Crystal & Space group & Theory & Result \\
\hline
BiRh2Te3 & P-3m1 & r²SCAN+rVV10 & mean interband ε2 from 800 to 2500 nm 68 \\
tetragonal Ca4 Cl1 P1 S2 & I4/mmm, tetragonal & r²SCAN & mean electron effective mass 0.44 m_e \\
BaZrAs2 & R-3m & r²SCAN+rVV10 & states at the Fermi level 0.13 per eV per atom \\
triclinic (NH$_4$)$_2$Mn(H$_2$P$_2$O$_7$)$_2$·2H$_2$O & P$\bar{1}$, triclinic & r²SCAN+U+rVV10 & electrons per atom (filled shells, N 2p) 4.2; band centre from the valence band top (filled shells, N 2p) -8.44 eV; electrons per atom (filled shells, H 1s) 0.4; band centre from the valence band top (filled shells, H 1s) -8.63 eV; electrons per atom (filled shells, Mn 3d) 5.2; band centre from the valence band top (filled shells, Mn 3d) -1.86 eV \\